DFT results

Within Boltzmann equation in r2SCAN, Ca2ScSbO6 (space group P21/c) is found to have a share of the lattice thermal conductivity that is tunnelling between modes at 300 K by the Boltzmann equation in r2SCAN of 7.72 %, a ratio of the best direction's lattice thermal conductivity to the worst's at 300 K by the Boltzmann equation in r2SCAN of 1.10, a lattice thermal conductivity in its worst direction at 300 K by the Boltzmann equation in r2SCAN of 6.70 W/(m K), a mean width of the phonons, as a share of their frequency, at 300 K by the Boltzmann equation in r2SCAN of 1.80 % and a mean lattice thermal conductivity in r2SCAN at 300 K of 6.96 W/(m K). Within Boltzmann equation in r2SCAN+rVV10, GeSiS4 (space group No. 82) is found to have a share of the lattice thermal conductivity that is tunnelling between modes at 300 K by the Boltzmann equation in r2SCAN of 1.00 %, a ratio of the best direction's lattice thermal conductivity to the worst's at 300 K by the Boltzmann equation in r2SCAN of 1.46, a lattice thermal conductivity in its worst direction at 300 K by the Boltzmann equation in r2SCAN of 7.79 W/(m K), a mean width of the phonons, as a share of their frequency, at 300 K by the Boltzmann equation in r2SCAN of 0.70 % and a mean lattice thermal conductivity at 300 K by the Boltzmann equation in r2SCAN of 9.00 W/(m K). OsAsP (space group No. 10) was studied in Boltzmann equation in r2SCAN+rVV10, where its share of the lattice thermal conductivity that is tunnelling between modes at 300 K by the Boltzmann equation in r2SCAN equals 0.00 %, its ratio of the best direction's lattice thermal conductivity to the worst's at 300 K by the Boltzmann equation in r2SCAN equals 1.34, its lattice thermal conductivity in its worst direction at 300 K by the Boltzmann equation in r2SCAN equals 25.99 W/(m K), its mean width of the phonons, as a share of their frequency, at 300 K by the Boltzmann equation in r2SCAN equals 0.50 % and its mean lattice thermal conductivity in r2SCAN with dispersion forces at 300 K equals 30.61 W/(m K). α-Sr2V2O7 (space group P-1) was studied in Boltzmann equation in r2SCAN, where its share of the lattice thermal conductivity that is tunnelling between modes at 300 K by the Boltzmann equation in r2SCAN equals 42.01 % and its mean width of the phonons, as a share of their frequency, in r2SCAN at 300 K equals 3.9 %. Within Boltzmann equation in r2SCAN, Sr2ScTaO6 (space group No. 14) is found to have a share of the lattice thermal conductivity that is tunnelling between modes at 300 K by the Boltzmann equation in r2SCAN of 17.00 %, a ratio of the best direction's lattice thermal conductivity to the worst's at 300 K by the Boltzmann equation in r2SCAN of 1.09, a lattice thermal conductivity in its worst direction at 300 K by the Boltzmann equation in r2SCAN of 3.24 W/(m K), a mean width of the phonons, as a share of their frequency, at 300 K by the Boltzmann equation in r2SCAN of 2.90 % and a mean lattice thermal conductivity in r2SCAN at 300 K of 3.37 W/(m K). GeS2 (space group No. 227) was studied in Boltzmann equation in r2SCAN, where its share of the lattice thermal conductivity that is tunnelling between modes at 300 K by the Boltzmann equation in r2SCAN equals 7.33 %, its ratio of the best direction's lattice thermal conductivity to the worst's at 300 K by the Boltzmann equation in r2SCAN equals 1.00, its lattice thermal conductivity in its worst direction at 300 K by the Boltzmann equation in r2SCAN equals 5.08 W/(m K), its mean width of the phonons, as a share of their frequency, at 300 K by the Boltzmann equation in r2SCAN equals 2.80 % and its mean lattice thermal conductivity in r2SCAN at 300 K equals 5.08 W/(m K). Within Boltzmann equation in r2SCAN, Al4CO4 (space group No. 36) is found to have a share of the lattice thermal conductivity that is tunnelling between modes at 300 K by the Boltzmann equation in r2SCAN of 0.55 %, a ratio of the best direction's lattice thermal conductivity to the worst's at 300 K by the Boltzmann equation in r2SCAN of 1.61, a lattice thermal conductivity in its worst direction at 300 K by the Boltzmann equation in r2SCAN of 37.05 W/(m K), a mean width of the phonons, as a share of their frequency, at 300 K by the Boltzmann equation in r2SCAN of 0.39 % and a mean lattice thermal conductivity in r2SCAN at 300 K of 47.69 W/(m K). Within Boltzmann equation in r2SCAN, SrCaCoN2 (space group No. 12) is found to have a share of the lattice thermal conductivity that is tunnelling between modes at 300 K by the Boltzmann equation in r2SCAN of 2.81 % and a mean width of the phonons, as a share of their frequency, in r2SCAN at 300 K of 2.1 %. KLaTe2 (space group No. 166) was studied in Boltzmann equation in r2SCAN+rVV10, where its share of the lattice thermal conductivity that is tunnelling between modes at 300 K by the Boltzmann equation in r2SCAN equals 2.18 %, its ratio of the best direction's lattice thermal conductivity to the worst's at 300 K by the Boltzmann equation in r2SCAN equals 2.05, its lattice thermal conductivity in its worst direction at 300 K by the Boltzmann equation in r2SCAN equals 1.75 W/(m K), its mean width of the phonons, as a share of their frequency, at 300 K by the Boltzmann equation in r2SCAN equals 1.37 % and its mean lattice thermal conductivity at 300 K by the Boltzmann equation in r2SCAN equals 2.97 W/(m K). Within Boltzmann equation in r2SCAN+rVV10, ZrSeS (space group P3m1) is found to have a share of the lattice thermal conductivity that is tunnelling between modes at 300 K by the Boltzmann equation in r2SCAN of 1.00 %, a ratio of the best direction's lattice thermal conductivity to the worst's at 300 K by the Boltzmann equation in r2SCAN of 3.98, a lattice thermal conductivity in its worst direction at 300 K by the Boltzmann equation in r2SCAN of 3.15 W/(m K), a mean width of the phonons, as a share of their frequency, at 300 K by the Boltzmann equation in r2SCAN of 2.40 % and a mean lattice thermal conductivity in r2SCAN with dispersion forces at 300 K of 9.4 W/(m K). Within Boltzmann equation in r2SCAN, Mg4Te3Se (space group P-4m2) is found to have a share of the lattice thermal conductivity that is tunnelling between modes at 300 K by the Boltzmann equation in r2SCAN of 0.53 %, a ratio of the best direction's lattice thermal conductivity to the worst's at 300 K by the Boltzmann equation in r2SCAN of 1.24, a lattice thermal conductivity in its worst direction at 300 K by the Boltzmann equation in r2SCAN of 10.08 W/(m K), a mean width of the phonons, as a share of their frequency, in r2SCAN at 300 K of 0.7 % and a mean lattice thermal conductivity at 300 K by the Boltzmann equation in r2SCAN of 11.68 W/(m K). Within Boltzmann equation in r2SCAN, K2BeSnTe4 (space group No. 121) is found to have a share of the lattice thermal conductivity that is tunnelling between modes at 300 K by the Boltzmann equation in r2SCAN of 6.65 %, a ratio of the best direction's lattice thermal conductivity to the worst's at 300 K by the Boltzmann equation in r2SCAN of 3.14, a lattice thermal conductivity in its worst direction at 300 K by the Boltzmann equation in r2SCAN of 0.66 W/(m K), a mean width of the phonons, as a share of their frequency, at 300 K by the Boltzmann equation in r2SCAN of 3.00 % and a mean lattice thermal conductivity at 300 K by the Boltzmann equation in r2SCAN of 1.13 W/(m K).